Calculated properties

crystal, space group, case, functional, lattice constant a [Å], lattice constant c [Å], mean distance between the dopant and its 16 nearest neighbours [Å], change in average atomic volume [%]
tetragonal SrPdAgSi2, I-4m2, "Zr incorporated on the Sr sublattice, substituted fraction x = 1/5", r2SCAN, 4.259, 10.23, 3.224, -3.415